DFT results

HSE06-D3(BJ)//r²SCAN+rVV10 run on monoclinic HfO2(001) bearing 7.6 bridging OH per nm² (hydroxylated), reaction O-H* + AlEt3 → O-AlEt2* + C2H6 (first ligand exchange), 1.06 nm² cell finished: theoretical E_LUMO − E_HOMO of the thin slab before the step (surface states counted) = 5.94 eV, slab HOMO energy vs. vacuum before reaction = -7.85 eV, lowest unoccupied energy level of the starting slab with respect to vacuum = -1.92 eV, theoretical thin-slab band gap with surface states for the activated complex = 4.77 eV, theoretical thin-slab Eg including surface states after reaction and desorption of any gaseous byproduct = 4.72 eV, slab HOMO energy vs. vacuum after reaction (any gas-phase product removed) = -6.64 eV